Task: estimate the PET-OMAD-S (machine-learned potential) result for the (001) facet of TaRu2 (I4_1/amd) (12.0 Å thick).
Answer: surface energy per unit area 2.81 J m⁻²